[PET-MAD-S 1.6 (machine-learned potential)] GaIn3PSb3 [R3m]: shear modulus (Hill average) = 23.53 GPa, Young's modulus (Hill average) = 60.70 GPa, highest zone-centre vibration of the computed cell = 282.1 cm⁻¹, energy of mixing from In3GaP4 and In3GaSb4 in the P-43m structure = 38.78 meV/atom, Poisson's ratio (Hill average) = 0.290, Vickers hardness (empirical estimate) = 3.552 GPa
[GFN1-xTB (tight binding)] diamond cubic Si [Fd-3m]: shear modulus (Hill average) = 46.76 GPa, Young's modulus (Hill average) = 118.3 GPa, elastic constant C11 = 129.0 GPa, elastic constant C12 = 61.51 GPa, elastic constant C44 = 58.18 GPa, Poisson's ratio (Hill average) = 0.265; vs observed: shear modulus = 66.6 GPa (isotropic aggregate from single-crystal data), Young's modulus = 179 GPa (diamond cubic, 298 K), C11 = 167.4 GPa (diamond structure, elastic wave velocity), C12 = 63.9 GPa (diamond, 300 K), C44 = 79.6 GPa (diamond, single crystal, pure), Poisson's ratio = 0.22 (diamond, single crystal)
[EAM (force field)] intermetallic Co5Cu [Cm]: shear modulus (Hill average) = 65.33 GPa, Young's modulus (Hill average) = 174.6 GPa, Poisson's ratio (Hill average) = 0.336, longitudinal speed of sound in a polycrystal = 5.472 km/s, transverse speed of sound in a polycrystal = 2.721 km/s, elastic Debye temperature = 405.9 K
[PBEsol+D3] zinc blende AlN: shear modulus (Hill average) = 118.3 GPa, Young's modulus (Hill average) = 297.0 GPa, elastic constant C11 = 286.7 GPa, elastic constant C12 = 159.7 GPa, elastic constant C44 = 179.3 GPa, highest zone-centre vibration of the computed cell = 714.3 cm⁻¹; vs observed: AlN (P63mc): shear modulus = 127 GPa (typical polycrystalline ceramic, density 3.23 g/cm3); AlN (phase not stated): Young's modulus = 310 GPa (ceramic, liquid-phase sintered)
[GGA-PBE] ordered In0.75Ga0.25P [P-43m]: shear modulus (Hill average) = 34.84 GPa, Young's modulus (Hill average) = 88.27 GPa, energy of mixing from InP and GaP in the F-43m structure = 16.68 meV/atom, Poisson's ratio (Hill average) = 0.267, Vickers hardness (empirical estimate) = 5.262 GPa, longitudinal speed of sound in a polycrystal = 4.946 km/s
[PET-OMAD-S (machine-learned potential)] BaClSb [Cc]: shear modulus (Hill average) = 7.86 GPa, Young's modulus (Hill average) = 21.44 GPa, Poisson's ratio (Hill average) = 0.364, longitudinal speed of sound in a polycrystal = 2.848 km/s, transverse speed of sound in a polycrystal = 1.316 km/s, elastic Debye temperature = 133.8 K
[Stillinger-Weber (force field)] CdS2Se2Zn3 [Pm]: shear modulus (Hill average) = 36.91 GPa, Young's modulus (Hill average) = 95.90 GPa, highest zone-centre vibration of the computed cell = 436.1 cm⁻¹, energy of mixing from Zn2SSe and Cd2SSe in the R3m structure = 19.57 meV/atom, Poisson's ratio (Hill average) = 0.299, longitudinal speed of sound in a polycrystal = 5.130 km/s
[GGA-PBEsol] tungsten ruthenium oxide (WRuO4) [P-42_1m]: shear modulus (Hill average) = 109.7 GPa, Young's modulus (Hill average) = 292.2 GPa, elastic constant C11 = 378.1 GPa, elastic constant C12 = 288.0 GPa, elastic constant C13 = 218.9 GPa, elastic constant C33 = 405.9 GPa
[PET-MAD-S 1.6 (machine-learned potential)] hafnium platinum silicide (HfPtSi2) [Pmc2_1]: shear modulus (Hill average) = 59.05 GPa, Young's modulus (Hill average) = 156.2 GPa, Poisson's ratio (Hill average) = 0.323, longitudinal speed of sound in a polycrystal = 4.538 km/s, transverse speed of sound in a polycrystal = 2.322 km/s, elastic Debye temperature = 305.5 K
[PET-OMAD-S (machine-learned potential)] Hg2S4SeZn3 [R3m]: shear modulus (Hill average) = 22.86 GPa, Young's modulus (Hill average) = 61.38 GPa, elastic constant C11 = 92.58 GPa, elastic constant C12 = 50.41 GPa, elastic constant C13 = 45.76 GPa, elastic constant C33 = 118.0 GPa
[GGA-PBE] L12 PdPt3: shear modulus (Hill average) = 59.63 GPa, Young's modulus (Hill average) = 164.7 GPa, highest zone-centre vibration of the computed cell = 196.3 cm⁻¹, energy of mixing from Pd and Pt in the Fm-3m structure = -26.03 meV/atom, Poisson's ratio (Hill average) = 0.381, longitudinal speed of sound in a polycrystal = 4.085 km/s
[CHGNet 0.3.0 (machine-learned potential)] ordered Mg0.5Cd0.5O [P4/mmm]: shear modulus (Hill average) = 48.54 GPa, Young's modulus (Hill average) = 131.1 GPa, energy of mixing from CdO and MgO in the Fm-3m structure = 144.8 meV/atom, Poisson's ratio (Hill average) = 0.351, longitudinal speed of sound in a polycrystal = 6.010 km/s, transverse speed of sound in a polycrystal = 2.882 km/s
[PET-OMat-S (machine-learned potential)] Fe3Ni2Au3 [P2/m]: shear modulus (Hill average) = 49.59 GPa, Young's modulus (Hill average) = 133.3 GPa, highest zone-centre vibration of the computed cell = 246.1 cm⁻¹
[PET-MAD-S 1.6 (machine-learned potential)] titanium tungsten carbide (TiWC) [P3m1]: shear modulus (Hill average) = 102.6 GPa, Young's modulus (Hill average) = 269.6 GPa, elastic constant C11 = 435.3 GPa, elastic constant C12 = 134.5 GPa, elastic constant C13 = 151.4 GPa, elastic constant C33 = 429.6 GPa
[DFT-LDA] zinc blende CdSe: shear modulus (Hill average) = 16.52 GPa, Young's modulus (Hill average) = 45.27 GPa, elastic constant C11 = 70.99 GPa, elastic constant C12 = 51.95 GPa, elastic constant C44 = 23.88 GPa, Poisson's ratio (Hill average) = 0.371; vs observed: CdSe (F-43m): Young's modulus = 53 GPa (film, on GaSb (211)B substrate, nanoindentation); CdSe (P63mc): shear modulus = 15.3 GPa, Poisson's ratio = 0.37
[SevenNet-0 (machine-learned potential)] ordered Cd0.5Zn0.5O [P3m1]: shear modulus (Hill average) = 25.31 GPa, Young's modulus (Hill average) = 70.36 GPa, elastic constant C11 = 136.5 GPa, elastic constant C12 = 85.45 GPa, elastic constant C13 = 85.87 GPa, elastic constant C33 = 180.0 GPa